| crystal | case | method | remark | result |
|---|---|---|---|---|
| a-InGaZnO$_{4}$ at a low density of 4.75 g/cm³ | O atom (neighbours Ga at 1.84 Å (which has 4 O), Ga at 1.88 Å (4 O), In at 2.25 Å (4 O)), quenched sample no. 3, free of defects, convolved with a 1 eV broadening function, energies calibrated on the observed peak of ZnO | r²SCAN with half a core hole | such values missed their lab check; a learned potential made the glass | O K-edge XANES onset energy at σ = 0.25 Mb 532.23 eV; centroid energy of the O K-edge absorption spectrum between 528 and 548 eV 538.93 eV; O K-edge XAS peak position (1st of 2 peaks) 535.2 eV; O K-edge XAS peak position (peak 2 of 2) 538.4 eV |
| non-crystalline In–Ga–Zn oxide with [In]:[Ga]:[Zn] = 2:1:2 | O atom (of those within 4 Å) whose 1s level changes most at an O vacancy (charge 0) | r²SCAN with half a core hole | such values missed their lab check; a learned potential made the glass; some sites may ionize in a larger cell | mean O K-edge absorption onset over 16 sites (cross-section threshold 0.25 Mb, 1 eV broadening, calibrated to the measured ZnO peak) 531.69 eV; onset energy E$_{onset}$ of the O K absorption edge at 0.25 Mb (smallest of 16 site values, 1 eV broadening, calibrated against the measured ZnO peak) 530.72 eV; O K-edge XAS leading-edge position at a cross section of 0.25 Mb, maximum over 16 absorbing sites, with 1 eV broadening and energies calibrated to the measured ZnO peak 532.74 eV; O K-edge NEXAFS onset scatter (1σ, N = 16 sites) 0.62 eV; mean O K-edge absorption threshold energy over the 4 sites coordinated to 2 Ga and 1 Zn (defined at 0.25 Mb, 1 eV broadening, energy axis calibrated on the measured ZnO peak) 532.43 eV; mean O K-edge absorption threshold energy over the 4 sites coordinated to 2 In and 2 Zn (defined at 0.25 Mb, 1 eV broadening, energy axis calibrated on the measured ZnO peak) 531.34 eV |
| amorphous In-Ga-Zn oxide (In:Ga:Zn = 5:1:3) | O atom (neighbours Ga at 1.84 Å (which has 4 O), In at 2.18 Å (6 O), In at 2.20 Å (6 O), Zn at 2.21 Å (4 O)), defect-free, quenched sample 1, 1 eV broadening, energy scale calibrated to ZnO's measured peak | r²SCAN with half a core hole | such values missed their lab check; a learned potential made the glass | O K-edge XANES onset energy at σ = 0.25 Mb 532.35 eV; centroid energy of the O K-edge absorption spectrum between 528 and 548 eV 538.60 eV; O K-edge XAS peak position (1st of 2 peaks) 534.7 eV; O K-edge XAS peak position (peak 2 of 2) 539.5 eV |
| non-crystalline In–Ga–Zn oxide with [In]:[Ga]:[Zn] = 2:1:1 | O atom (of a hydroxyl; neighbours Zn at 2.04 Å (which has 4 O), In at 2.14 Å (6 O), Ga at 2.18 Å (5 O); H at 1.022 Å; 1.02 Å from the defect) at interstitial H (charge +1; as a hydroxyl; nearest metals Zn at 2.4 Å, Ga at 2.5 Å, In at 2.6 Å, In at 2.7 Å and In at 2.7 Å), smeared by 1 eV, energy axis anchored to the peak position measured for ZnO | r²SCAN with half a core hole | such values missed their lab check; a learned potential made the glass | O K-edge XANES onset energy at σ = 0.25 Mb 533.21 eV; centroid energy of the O K-edge absorption spectrum between 528 and 548 eV 540.09 eV; O K-edge XAS peak position (1st of 3 peaks) 536.0 eV; O K-edge XAS peak position (peak 2 of 3) 538.2 eV; photon energy at the 3rd of 3 O K-edge absorption maxima 541.5 eV |
| non-crystalline In–Ga–Zn oxide with [In]:[Ga]:[Zn] = 1:3:2 | O atom (neighbours Ga at 1.82 Å (which has 4 O), Zn at 1.97 Å (4 O), In at 2.09 Å (5 O)), quenched sample no. 2, free of defects, convolved with a 1 eV broadening function, energies calibrated on the observed peak of ZnO | r²SCAN with a full core hole | such values missed their lab check; a learned potential made the glass | O K-edge XANES onset energy at σ = 0.25 Mb 531.96 eV; centroid energy of the O K-edge absorption spectrum between 528 and 548 eV 538.70 eV; O K-edge XAS peak position (1st of 3 peaks) 535.7 eV; O K-edge XAS peak position (peak 2 of 3) 538.2 eV; photon energy at the 3rd of 3 O K-edge absorption maxima 545.7 eV |
| indium gallium oxide (amorphous, 1 In per 1 Ga) | O atom (neighbours Ga at 1.93 Å (which has 4 O), In at 2.08 Å (5 O), In at 2.22 Å (6 O), In at 2.32 Å (6 O); 2.05 Å from the defect) at an O vacancy (charge +2; the missing O was bonded to 4 In; nearest metals In at 2.1 Å, In at 2.2 Å, In at 2.5 Å, In at 2.7 Å and Ga at 3.7 Å), smeared by 1 eV, energy axis anchored to the peak position measured for ZnO | r²SCAN with a full core hole | such values missed their lab check; a learned potential made the glass | O K-edge XANES onset energy at σ = 0.25 Mb 532.20 eV; centroid energy of the O K-edge absorption spectrum between 528 and 548 eV 538.43 eV; O K-edge XAS peak position (1st of 3 peaks) 534.3 eV; O K-edge XAS peak position (peak 2 of 3) 537.4 eV; photon energy at the 3rd of 3 O K-edge absorption maxima 545.5 eV |
| amorphous In-Ga-Zn oxide (In:Ga:Zn = 5:1:6) | O atom (neighbours Zn at 1.88 Å (which has 4 O), Zn at 2.00 Å (5 O), In at 2.13 Å (7 O), Zn at 2.32 Å (5 O)), defect-free, quenched sample 1, 1 eV broadening, energy scale calibrated to ZnO's measured peak | r²SCAN with a full core hole | such values missed their lab check; a learned potential made the glass | O K-edge XANES onset energy at σ = 0.25 Mb 531.65 eV; centroid energy of the O K-edge absorption spectrum between 528 and 548 eV 538.56 eV; O K-edge XAS peak position (1st of 3 peaks) 533.6 eV; O K-edge XAS peak position (peak 2 of 3) 539.2 eV; photon energy at the 3rd of 3 O K-edge absorption maxima 541.9 eV |
| non-crystalline In–Ga–Zn oxide with [In]:[Ga]:[Zn] = 10:1:1 | O atom (neighbours In at 2.09 Å (which has 5 O), In at 2.13 Å (4 O), Zn at 2.17 Å (4 O), In at 2.39 Å (5 O); 1.39 Å from the defect) at an O vacancy (charge +2; the missing O was bonded to 4 In; nearest metals In at 2.1 Å, In at 2.4 Å, In at 2.6 Å, In at 2.6 Å and Zn at 3.4 Å), smeared by 1 eV, energy axis anchored to the peak position measured for ZnO | r²SCAN with half a core hole | such values missed their lab check; a learned potential made the glass | O K-edge XANES onset energy at σ = 0.25 Mb 531.43 eV; centroid energy of the O K-edge absorption spectrum between 528 and 548 eV 537.94 eV; O K-edge XAS peak position (1st of 2 peaks) 534.0 eV; O K-edge XAS peak position (peak 2 of 2) 537.2 eV |
| amorphous In-Ga oxide (In:Ga = 3:1) | O atom (neighbours In at 2.04 Å (which has 6 O), In at 2.06 Å (5 O), In at 2.07 Å (3 O); 3.63 Å from the defect) at an O vacancy (charge 0; the missing O was bonded to 4 In; nearest metals In at 1.8 Å, In at 2.2 Å, In at 2.3 Å, In at 2.4 Å and Ga at 3.6 Å), 1 eV broadening, energy scale calibrated to ZnO's measured peak | r²SCAN with half a core hole | such values missed their lab check; a learned potential made the glass | O K-edge XANES onset energy at σ = 0.25 Mb 531.01 eV; centroid energy of the O K-edge absorption spectrum between 528 and 548 eV 538.52 eV; O K-edge XAS peak position (1st of 4 peaks) 532.9 eV; O K-edge XAS peak position (peak 2 of 4) 534.6 eV; photon energy at the 3rd of 4 O K-edge absorption maxima 538.1 eV; 4th peak energy in O K-XANES (of 4 peaks) 542.9 eV |
| non-crystalline In–Ga–Zn oxide with [In]:[Ga]:[Zn] = 3:1:2 | O atom (of a hydroxyl; neighbours In at 2.13 Å (which has 5 O), In at 2.16 Å (6 O); H at 0.973 Å; 0.97 Å from the defect) at interstitial H (charge +1; as a hydroxyl; nearest metals In at 2.6 Å, In at 2.7 Å, Ga at 2.9 Å, In at 3.0 Å and Ga at 3.1 Å), smeared by 1 eV, energy axis anchored to the peak position measured for ZnO | r²SCAN with half a core hole | such values missed their lab check; a learned potential made the glass | O K-edge XANES onset energy at σ = 0.25 Mb 533.85 eV; centroid energy of the O K-edge absorption spectrum between 528 and 548 eV 539.77 eV; O K-edge XAS peak position (1st of 2 peaks) 538.9 eV; O K-edge XAS peak position (peak 2 of 2) 546.2 eV |
| non-crystalline In–Ga–Zn oxide with [In]:[Ga]:[Zn] = 1:1:4 | O atom (neighbours Ga at 1.87 Å (which has 4 O), Zn at 1.95 Å (4 O), Zn at 2.03 Å (5 O), Zn at 2.20 Å (5 O); 3.74 Å from the defect) at an O vacancy (charge +2; the missing O was bonded to 1 In, 1 Ga and 1 Zn; nearest metals Ga at 1.9 Å, In at 2.1 Å, Zn at 2.3 Å, Zn at 3.2 Å and Zn at 3.3 Å), smeared by 1 eV, energy axis anchored to the peak position measured for ZnO | r²SCAN with half a core hole | such values missed their lab check; a learned potential made the glass; includes a lasting rearrangement of the glass | O K-edge XANES onset energy at σ = 0.25 Mb 532.38 eV; centroid energy of the O K-edge absorption spectrum between 528 and 548 eV 539.13 eV; O K-edge XAS peak position (1st of 2 peaks) 534.7 eV; O K-edge XAS peak position (peak 2 of 2) 544.6 eV |
| Ga$_{2}$O$_{3}$ with an amorphous structure | O atom (neighbours Ga at 1.87 Å (which has 4 O), Ga at 1.91 Å (4 O), Ga at 1.93 Å (5 O); 2.3 Å from the defect) at an O vacancy (charge +2; the missing O was bonded to 3 Ga; nearest metals Ga at 2.0 Å, Ga at 2.1 Å, Ga at 2.7 Å, Ga at 3.0 Å and Ga at 3.0 Å), smeared by 1 eV, energy axis anchored to the peak position measured for ZnO | r²SCAN with a full core hole | such values missed their lab check; a learned potential made the glass | O K-edge XANES onset energy at σ = 0.25 Mb 533.03 eV; centroid energy of the O K-edge absorption spectrum between 528 and 548 eV 538.70 eV; O K-edge XAS peak position (1st of 2 peaks) 534.3 eV; O K-edge XAS peak position (peak 2 of 2) 537.3 eV |
| non-crystalline In–Ga–Zn oxide with [In]:[Ga]:[Zn] = 4:2:3 | O atom (neighbours Ga at 1.93 Å (which has 5 O), Zn at 2.02 Å (5 O), In at 2.24 Å (6 O), In at 2.26 Å (6 O)), quenched sample no. 2, free of defects, convolved with a 1 eV broadening function, energies calibrated on the observed peak of ZnO | LAK with a full core hole on r²SCAN geometries | such values missed their lab check; a learned potential made the glass | O K-edge XANES onset energy at σ = 0.25 Mb 531.79 eV; centroid energy of the O K-edge absorption spectrum between 528 and 548 eV 538.61 eV; O K-edge XAS peak position (1st of 2 peaks) 533.5 eV; O K-edge XAS peak position (peak 2 of 2) 540.3 eV |
| amorphous In-Ga-Zn oxide (In:Ga:Zn = 1:3:6) | O atom (neighbours Ga at 1.84 Å (which has 4 O), Zn at 1.94 Å (5 O), Zn at 2.31 Å (5 O), In at 2.34 Å (6 O)), defect-free, quenched sample 1, 1 eV broadening, energy scale calibrated to ZnO's measured peak | r²SCAN with a full core hole | such values missed their lab check; a learned potential made the glass | O K-edge XANES onset energy at σ = 0.25 Mb 531.89 eV; centroid energy of the O K-edge absorption spectrum between 528 and 548 eV 538.54 eV; O K-edge XAS peak position (1st of 5 peaks) 533.6 eV; O K-edge XAS peak position (peak 2 of 5) 535.2 eV; photon energy at the 3rd of 5 O K-edge absorption maxima 537.3 eV; 4th peak energy in O K-XANES (of 5 peaks) 539.2 eV |
| amorphous In2O3 | O atom (of a hydroxyl; neighbours In at 2.23 Å (which has 6 O), In at 2.32 Å (6 O), In at 2.33 Å (6 O); H at 0.970 Å; 0.97 Å from the defect) at interstitial H (charge +1; as a hydroxyl; nearest metals In at 2.5 Å, In at 2.6 Å, In at 2.7 Å, In at 2.8 Å and In at 3.0 Å), 1 eV broadening, energy scale calibrated to ZnO's measured peak | r²SCAN with half a core hole | such values missed their lab check; a learned potential made the glass | O K-edge XANES onset energy at σ = 0.25 Mb 533.56 eV; centroid energy of the O K-edge absorption spectrum between 528 and 548 eV 539.62 eV; O K-edge XAS peak position (1st of 3 peaks) 536.1 eV; O K-edge XAS peak position (peak 2 of 3) 540.4 eV; photon energy at the 3rd of 3 O K-edge absorption maxima 544.7 eV |